Calculated properties

Crystal	Space group	Theory	Remark	Result
monoclinic Ac1 K2 La1 Te4	No. 10	SOGGA	-	hole mass (harmonic mean over directions) 0.438 m_e
monoclinic Hg3 S1 Te4 Zn2	No. 8	DFT (r2SCAN)	doubtful: the gap is so narrow that the bands may be inverted	hole mass (harmonic mean over directions) 0.070 m_e
trigonal Be1 Cd1 S1 Se1	No. 156	DFT (r2SCAN)	-	hole mass (harmonic mean over directions) 0.534 m_e
cubic As1 Au1 Ba1 Ca1	No. 216	PBEsol+D3	-	hole mass (harmonic mean over directions) 0.261 m_e
rhombohedral Ca1 O6 Sc2 Ti1	No. 148	r2SCAN+rVV10	doubtful	hole mass (harmonic mean over directions) 1.182 m_e
rhombohedral Cd1 O6 Sn2 Zn1	No. 146	BEEF-vdW	-	hole mass (harmonic mean over directions) 2.889 m_e
Ga4SnSb2S	I-42m	TASK	-	hole mass (harmonic mean over directions) 0.123 m_e
tetragonal Al3 As2 Cu1 Se2	No. 115	DFT (PBEsol)	-	hole mass (harmonic mean over directions) 0.348 m_e; shear modulus (Hill average) 33.46 GPa; Young's modulus (Hill average) 87.01 GPa; elastic constant C11 128.1 GPa; elastic constant C12 34.02 GPa
Li2TlGaTe4	I-4	SOGGA	-	hole mass (harmonic mean over directions) 0.352 m_e
KGaSi	P-6m2	AK13	doubtful	hole mass (harmonic mean over directions) 0.193 m_e
BaCdBiH	P3m1	DFT (LDA)	-	hole mass (harmonic mean over directions) 0.210 m_e
tetragonal Ba1 F1 Se2 Y1	No. 123	DFT (r2SCAN)	-	hole mass (harmonic mean over directions) 0.474 m_e
tetragonal Bi1 Lu1 O8 V2	No. 82	DFT (r2SCAN)	doubtful	hole mass (harmonic mean over directions) 1.594 m_e
monoclinic Au2 Ba3 Cl2 O4 Sr1	No. 8	DFT (PBEsol)	-	hole mass (harmonic mean over directions) 4.751 m_e; shear modulus (Hill average) 14.84 GPa; Young's modulus (Hill average) 40.37 GPa; Poisson's ratio (Hill average) 0.360; longitudinal speed of sound in a polycrystal 3.402 km/s
FrAu2CuTe2	C2/m	r2SCAN+D3(BJ)	-	hole mass (harmonic mean over directions) 0.542 m_e
orthorhombic Ge1 N4 Si1 Sn1	No. 74	MS0	-	hole mass (harmonic mean over directions) 0.621 m_e
monoclinic Ca1 I4 K2	No. 12	DFT (PBEsol)	-	hole mass (harmonic mean over directions) 0.908 m_e; shear modulus (Hill average) 6.91 GPa; Young's modulus (Hill average) 17.41 GPa; highest zone-centre vibration of the computed cell 181.8 cm⁻¹; Poisson's ratio (Hill average) 0.259; longitudinal speed of sound in a polycrystal 2.411 km/s
orthorhombic Al1 Ga1 Se3 Sr1 Te1	No. 39	DFT (PBEsol)	-	hole mass (harmonic mean over directions) 0.651 m_e; shear modulus (Hill average) 18.51 GPa; Young's modulus (Hill average) 46.34 GPa; Poisson's ratio (Hill average) 0.252; longitudinal speed of sound in a polycrystal 3.436 km/s
triclinic Hf2 S1 Se3	No. 2	DFT (r2SCAN)	-	hole mass (harmonic mean over directions) 0.303 m_e
monoclinic F2 Ni1 S6	No. 12	rVV10	-	hole mass (harmonic mean over directions) 1.464 m_e; shear modulus (Hill average) 11.07 GPa; Young's modulus (Hill average) 28.93 GPa; Poisson's ratio (Hill average) 0.307
cubic Cl6 K1 V1	No. 216	AM05	doubtful	hole mass (harmonic mean over directions) 2.005 m_e
triclinic Ag2 Al1 Ga1 S1 Se3	No. 1	DFT (r2SCAN)	-	hole mass (harmonic mean over directions) 0.463 m_e
LiClF2	R-3m	TASK	doubtful	hole mass (harmonic mean over directions) 1.496 m_e
Ga7P3As2Sb2	R3m	AK13	doubtful: the gap is so narrow that the bands may be inverted	hole mass (harmonic mean over directions) 0.216 m_e